DFT results

| Crystal | Symmetry | measured | Functional | Result |
|---|---|---|---|---|
| sodium zinc orthosilicate | No. 7 | density = 3.4 g/cm³ (single crystal) | DFT (r2SCAN) | calculated density 3.39 g/cm3; atomisation energy per atom 4.80 eV atom⁻¹ |
| BaNiCuP2 | I-4m2 | - | DFT (r2SCAN) | calculated density 5.68 g/cm3; energy above the lowest-energy combination of other phases 35 meV/atom; atomisation energy per atom 4.21 eV atom⁻¹; DOS at the Fermi level 0.61 per eV per atom |
| KCr(C2O4)2·2H2O | C2/m | - | r2SCAN+U | calculated density 2.15 g/cm3; energy above the lowest-energy combination of other phases 54 meV/atom |
| copper(I) tetracyanoborate | No. 215 | density = 1.94 g/cm³ (experimental density, not X-ray) | DFT (PBE) | calculated density 1.85 g/cm3; energy above the lowest-energy combination of other phases 472 meV/atom; atomisation energy per atom 6.01 eV atom⁻¹ |
| Ho2Cu3AgSi4 | No. 115 | - | DFT (r2SCAN) | calculated density 7.64 g/cm3; DOS at the Fermi level 0.19 per eV per atom |
| GdZn2 | No. 191 | - | DFT (PBE) | calculated density 7.65 g/cm3; energy above the lowest-energy combination of other phases 5 meV/atom; atomisation energy per atom 2.35 eV atom⁻¹; DOS at the Fermi level 0.85 per eV per atom |
| lithium metatitanate | No. 12 | Li2TiO3 (C2/c): density = 3.43 g/cm³ | DFT (r2SCAN) | calculated density 3.46 g/cm3; energy above the lowest-energy combination of other phases -56 meV/atom; atomisation energy per atom 5.60 eV atom⁻¹ |
| MgNi(OH)6 | No. 1 | - | r2SCAN+U+rVV10 | calculated density 3.21 g/cm3; energy above the lowest-energy combination of other phases 48 meV/atom |
| KLuHgF6 | No. 174 | - | DFT (r2SCAN) | calculated density 7.50 g/cm3; energy above the lowest-energy combination of other phases 12 meV/atom; atomisation energy per atom 4.36 eV atom⁻¹ |
| TlBi | Pm-3m | - | DFT (r2SCAN) | calculated density 11.13 g/cm3; atomisation energy per atom 2.06 eV atom⁻¹; DOS at the Fermi level 0.582 per eV per atom |
| (C3NSCl3)2(Cl2) | No. 2 | - | r2SCAN+D4 | calculated density 1.96 g/cm3 |
| BaRh4P4 | No. 123 | - | r2SCAN+rVV10 | calculated density 6.60 g/cm3; energy above the lowest-energy combination of other phases 84 meV/atom; atomisation energy per atom 5.29 eV atom⁻¹; DOS at the Fermi level 0.41 per eV per atom |
| UO2Cl | C2/m | - | r2SCAN+rVV10 | calculated density 6.64 g/cm3; energy above the lowest-energy combination of other phases -28 meV/atom; atomisation energy per atom 6.35 eV atom⁻¹ |
| RbOH·2H2O | No. 107 | - | r2SCAN+D3 | calculated density 2.69 g/cm3; energy above the lowest-energy combination of other phases 16 meV/atom |
| Al2HfS4 | No. 156 | - | r2SCAN+rVV10 | calculated density 3.84 g/cm3; energy above the lowest-energy combination of other phases 51 meV/atom; atomisation energy per atom 5.13 eV atom⁻¹ |
| FePtF6 | No. 148 | - | r2SCAN+U | calculated density 5.99 g/cm3; energy above the lowest-energy combination of other phases 45 meV/atom |